Sc2BC2 (I4/mmm) by r²SCAN → electrical resistivity of a square nanowire 8 nm wide at 300 K (r2SCAN) 19.0 μΩ cm
tetragonal calcium monofluoride (CaF) (P4/nmm, #129) by r²SCAN → electrical resistivity of a square nanowire 8 nm wide at 300 K (r2SCAN) 17.8 μΩ cm
monoclinic lanthanum magnesium hafnium oxide La2MgHfO6 (P21/c, #14) by PBE0 → PBE0 band gap 6.94 eV
K2Hf3Se6 (C2/m) by r²SCAN+rVV10 → lowest principal plasma energy 0.72 eV, planar-surface α_s 66 %, Q_LSP (−ε′/ε″) at 633 nm 0.00, optical reflectance for 633 nm light 16 %, visible light transmittance of a 10 nm thick film 71 %
tetragonal La2BiO4Br (P4mm, #99) by r²SCAN → volume per atom 19.4 Å³/atom
Ti2ReGa (Fm-3m) by r²SCAN → net spin moment 0.00 μB per atom
rhombohedral titanium sesquisulfide (Ti2S3) (R3m, #160) by vdW-DF3-opt2 → volume per atom 17.5 Å³/atom
demicheleite-(Cl) (bismuth sulfide chloride) (Pnma, #62) by r²SCAN+rVV10 → frequency of the lowest-lying optical mode 28 cm^-1, max. Gamma-point phonon frequency (incl. LO/TO splitting) 305 cm^-1
rhombohedral manganese indium gallium oxide MnInGaO4 (R3m, #160) by r²SCAN → volume per atom 12.0 Å³/atom
GaSbO4 (P21212), gap: HSE06, wavelength: 532, thickness: 500 by an independent-particle absorption spectrum (r²SCAN, shifted to HSE06's gap) → theoretical optical absorption edge minus bandgap 0.13 eV, polarization anisotropy of the absorption onset 0.58 eV, abs. coeff. (532 nm) 0.00 per μm, theoretical maximum solar cell efficiency for a film 500 nm thick 1.4 %, index of refraction at 532 nm 2.01, birefringence Δn at 532 nm 0.034
SrOsO3 (Pnma) by r²SCAN → D_calc 8.78 g/cm3, formation energy with respect to competing phases 68 meV per atom, cohesive energy of the solid 5.62 eV per atom, N(E_F) 0.22 per eV per atom
monoclinic Ag(NH3)Br (P21/m, #11) by the Bethe-Salpeter equation (on r²SCAN's bands) → total oscillator strength density of the lowest-lying bright exciton 0.50 per nm³, exciton singlet–triplet splitting 429.1 meV, Bethe-Salpeter binding energy E_b of the first singlet exciton 0.548 eV, energy offset ΔE of the lowest optically bright exciton from the lowest singlet state 65 meV
rhombohedral rubidium lithium actinium fluoride RbLi2AcF6 (R32, #155), no spin by r²SCAN → enthalpy of formation -3.63 eV per atom
Nb6GaTe (Pm-3) by GGA-PBEsol → volume per atom 17.3 Å³/atom
NaLi3(SO4)2 (P3) by r²SCAN (remark: without LO-TO splitting) → highest-frequency Γ mode without LO–TO splitting 1213 cm^-1
trigonal calcium hafnium tantalum nitride Ca5Hf2Ta2N8 (P-3m1, #164) by r²SCAN+rVV10 → volume per atom 13.5 Å³/atom